Calculated properties

Within r2SCAN+rVV10//rev-vdW-DF2, atomic H adsorbed on Ir(111) precovered with 1.9 (MeCp) per nm² (1.61 nm² cell) (remark: the same calculation in rev-vdW-DF2 missed its lab check on clean surfaces; the clean surface's cell may differ in width) is found to have a change in adsorption energy relative to the clean surface (positive = weaker binding) of 0.07 eV.
Within RPBE//rev-vdW-DF2, NH2NH* on Ru(0001) at an EtCp precoverage of 1.3 nm⁻² (1.59 nm² cell) (remark: the same calculation in rev-vdW-DF2 missed its lab check on clean surfaces; the clean surface's cell may differ in width) is found to have a change in adsorption energy relative to the clean surface (positive = weaker binding) of 0.22 eV.
Within optB88-vdW//rev-vdW-DF2, adsorbed CuCl on the aluminum-terminated (001) surface of θ-phase CuAl2 already carrying 3.4 CH3CH(CH2)CH3 per square nanometer (1.46 nm² cell) (remark: the same calculation in rev-vdW-DF2 missed its lab check on clean surfaces; the surface itself rearranges; an adsorbed state may be short-lived) is found to have a change in adsorption energy relative to the clean surface (positive = weaker binding) of 0.03 eV.
Within RPBE//rev-vdW-DF2, CH4 adsorbed on Mo(321) with an C precoverage of 5.4 nm⁻² (1.11 nm² cell) (remark: the same calculation in rev-vdW-DF2 missed its lab check on clean surfaces; the surface itself rearranges; the layer rearranges into a lower form than its reference; the layer has a lower arrangement that the search missed; it binds differently on the clean surface) is found to have a change in adsorption energy relative to the clean surface (positive = weaker binding) of -0.15 eV.
Within optB88-vdW//rev-vdW-DF2, BH3 on acac-precovered Rh(111) (1.3 acac/nm²) (1.57 nm² cell, acac: acetylacetonate) (remark: the same calculation in rev-vdW-DF2 missed its lab check on clean surfaces; the clean surface's cell may differ in width) is found to have a change in adsorption energy relative to the clean surface (positive = weaker binding) of -0.01 eV.
Within r2SCAN+rVV10//rev-vdW-DF2, the Al(CH3)2Cl adsorbate on the NiAl(110) slab with mixed Al–Ni termination and a pre-existing adlayer of 8.5 CO units per nm² (0.94 nm² cell) (remark: the same calculation in rev-vdW-DF2 missed its lab check on clean surfaces; it binds differently on the clean surface) is found to have a change in adsorption energy relative to the clean surface (positive = weaker binding) of 0.61 eV.
Within rev-vdW-DF2, HCl adsorbed on the Si-precovered (16.2 nm⁻²), Co/Si-terminated (100) surface of CoSi (1.17 nm² cell) (remark: this method missed its lab check on clean surfaces; the surface itself rearranges; the layer rearranges into a lower form than its reference; the layer is metastable; it binds differently on the clean surface) is found to have a change in adsorption energy relative to the clean surface (positive = weaker binding) of -0.23 eV.
Al(CH3)3 adsorbed on Al-terminated RuAl(100) precovered with 1.2 (EtCp) per nm² (1.61 nm² cell) was studied in optB88-vdW//rev-vdW-DF2 (remark: the same calculation in rev-vdW-DF2 missed its lab check on clean surfaces; the search may have missed a lower arrangement of the layer; the clean surface's cell may differ in width), where its change in adsorption energy relative to the clean surface (positive = weaker binding) equals -0.01 eV.
SiHCl2 on Ni/Si-terminated NiSi(111) with preadsorbed acac (1.9 nm⁻²) (1.54 nm² cell, acac: acetylacetonate) was studied in r2SCAN+rVV10//rev-vdW-DF2 (remark: the same calculation in rev-vdW-DF2 missed its lab check on clean surfaces; the clean surface's cell may differ in width), where its change in adsorption energy relative to the clean surface (positive = weaker binding) equals 0.14 eV.
Within rev-vdW-DF2, Si2H6 adsorbed on Si-terminated TaSi2(10-12) precovered with 6.5 I per nm² (1.53 nm² cell) (remark: this method missed its lab check on clean surfaces; the surface itself rearranges; an adsorbed state may be short-lived; an adsorbate has partly split; it may split as it lands; the search may have missed a lower arrangement of the layer; it binds differently on the clean surface) is found to have a change in adsorption energy relative to the clean surface (positive = weaker binding) of 1.06 eV.
Within rev-vdW-DF2, SiH3SiH2 adsorbed on Si-terminated CoSi2(111) precovered with 16.1 Si per nm² (1.12 nm² cell) (remark: this method missed its lab check on clean surfaces; a bond is so stretched that an adsorbate may be little more than its pieces) is found to have a change in adsorption energy relative to the clean surface (positive = weaker binding) of 0.53 eV.